Simulation summary

GeSi4Sn3 [P1, no. 1] by HSEsol → V/N 24.7 Å^3/atom
Hf3TaPd2Sb6 [Fmm2] by PET-MAD-S 1.6 (machine-learned potential) → polycrystalline shear wave velocity 1.933 km/s, elastic-constant Debye temperature T_D 231.6 K
MnCo2AuN (manganese cobalt gold nitride) [P4/mmm, no. 123], constrained to the MnCo2CuN lattice by PBEsol → net magnetic moment μ 0.95 Bohr magnetons per atom
GeHg3O4 [P1, no. 1] by LDA → V/N 16.6 Å^3/atom
Rb2AuLiSe2 [C2/m] by DD-r2SCANH → calculated lowest direct bandgap 3.893 eV
Mo2AlSb3 (molybdenum aluminum antimonide) [P-4m2, no. 115] by PBEsol (remark: without LO-TO splitting) → highest phonon wavenumber at q = 0 (without LO–TO splitting) 355 1/cm
C2SiZnZr4 [P-6m2, no. 187] by SevenNet-0 (machine-learned potential) → Voigt–Reuss–Hill shear modulus 48.14 GPa, E_VRH 128.4 GPa, c11 196.4 GPa, c12 97.50 GPa, c13 102.8 GPa, c33 165.1 GPa
D03 Fe3Ga, P = 4 GPa by WC → calculated energy gap 0.00 eV
CSi7 [Amm2, no. 38], +3.38% shear deformation between [100] and [001] by GFN1-xTB (tight binding) (remark: doubtful: this method may have relaxed the cell to another structure than the given one) → near-Fermi-level density of states (DOS, window half-width ≈ 0.2 eV) 0.145 states/eV per atom, energy relative to the unstrained structure 1.370 meV atom⁻¹, shear stress 1.185 GPa
C2F4LuSc3 [Cm, no. 8] by r2SCAN+D3(BJ) (remark: doubtful) → electron effective mass 0.66 m0
CaY2SnO (calcium yttrium tin oxide) [P4/mmm, no. 123] by PBEsol → near-Fermi-level density of states (DOS, window half-width ≈ 0.2 eV) 0.714 states/eV per atom, Voigt–Reuss–Hill shear modulus 42.33 GPa, E_VRH 108.1 GPa, c11 141.0 GPa, c12 66.91 GPa, c13 47.36 GPa
Ge3Si5 [R3m, no. 160], +0.8% axial strain in the [0001] direction by HSE12s → calculated energy gap 0.92 eV
SrSnNb2O8 (strontium tin niobium oxide) [C2/m, no. 12] by HSE12s → elastic-constant Debye temperature T_D 343.5 K
Ca2CoZnO2Se2 [P3m1] by LDA (remark: not the ground state) → near-Fermi-level density of states (DOS, window half-width ≈ 0.2 eV) 0.383 states/eV per atom, spin polarization near the Fermi level -68.67 %, largest local magnetic moment (spin contribution) 2.161 Bohr magnetons
intermetallic ZnNbPt2 [P4/mmm, no. 123], constrained to the MgNbPt2 lattice by r2SCAN-L (remark: doubtful) → average Fermi velocity 5.687 10⁵ m/s
GaNaSSe2 [Cm, no. 8] by PET-OMAD-S (machine-learned potential) → ΔE_f -0.48 eV atom⁻¹
ZnPbP2 (zinc lead phosphide) [I-42d, no. 122], constrained to the ZnSnP2 lattice by PBEsol+D3 (remark: doubtful: the gap is so narrow that the bands may be crossed or inverted) → calculated lowest direct bandgap 0.040 eV
Cd2SnSiP4 [I-4], -1.2% biaxial strain in the (110) plane by PBEsol (remark: doubtful) → average electronic part of the relative permittivity 11.76, zero-frequency electronic refractive index (directional average) 3.430
As2GaIn4Sb3 [R3m, no. 160] by LDA → ΔE_f -0.13 eV atom⁻¹
cristobalite-type BAsO4 [I-4], -1.2% biaxial strain in the (110) plane by G0W0+BSE → lowest direct exciton binding energy 1.744 eV, excitation energy of the lowest-lying bright excitonic state 6.717 eV, RI at 589 nm (incl. excitons) 1.713 [measured: unstrained BAsO4 (tetragonal, I-4): refractive index 1.68 (at 589 nm)]
intermetallic HfPdAgCd [F-43m, no. 216] by r2SCAN → V/N 17.9 Å^3/atom
CsRbH4P2 [Pm] by LDA → calculated lowest direct bandgap 1.882 eV
CdCu2S2Se2Ti [Fmm2, no. 42] by LDA → ΔE_f -0.65 eV atom⁻¹
Mg4ZnO5 (magnesium zinc oxide) [R-3m, no. 166] by r2SCAN → lowest q = 0 optical phonon frequency ν_opt (minus sign if imaginary) 112.8 1/cm, average electronic part of the relative permittivity 3.269, zero-frequency electronic refractive index (directional average) 1.808, birefringence (n_e − n_o) -0.014